At the a calculation of effective masses (r²SCAN on HSE06's structure, without spin-orbit coupling) level, ordered Ge0.5Si0.5S2 (I-4) shows a splitting between the top two valence bands at the VBM of 0.55 eV.
According to a calculation of effective masses (r²SCAN on HSE06's structure, without spin-orbit coupling), SrCa3O4 (Pm-3m) has a splitting between the top two valence bands at the VBM of 0.00 eV.
At the a calculation of effective masses (r²SCAN on HSE06's structure, without spin-orbit coupling) level, InNbO3 (C2/m) shows a splitting between the top two valence bands at the VBM of 0.54 eV.
At the a calculation of effective masses (r²SCAN on HSE06's structure, without spin-orbit coupling) level, La4Ga6O15 (Ima2) shows a splitting between the top two valence bands at the VBM of 0.15 eV.
At the a calculation of effective masses (r²SCAN on HSE06's structure, without spin-orbit coupling) level, Li2ZnSiO4 (Pmn21) shows a splitting between the top two valence bands at the VBM of 0.36 eV.
At the r²SCAN level, CaGa4O7 (C2/c) shows a splitting between the top two valence bands at the VBM of 0.31 eV, a minimum energy spacing between the highest and second-highest valence bands near the band edge of 0.23 eV and a magnitude of the exchange splitting of the valence band edge of 0.00 eV.
At the a calculation of effective masses (r²SCAN on HSE06's structure, without spin-orbit coupling) level, NaScP2S6 (Fdd2) shows a splitting between the top two valence bands at the VBM of 0.20 eV.
According to a calculation of effective masses (r²SCAN on HSE06's structure, without spin-orbit coupling), Na3Mg2SbS6 (C2/m) has a splitting between the top two valence bands at the VBM of 0.38 eV.